Simulation summary

Task: estimate the RPBE//rev-vdW-DF2 result for Al(hfac) adsorbed on Al/Cu-terminated θ-CuAl2(101) (hfac: hexafluoroacetylacetonate) (remark: the same calculation in rev-vdW-DF2 missed its lab check).
Answer: formation energy (against Al(s), H2O(g), CH4(g), HF(g) and H2(g)) 10.12 eV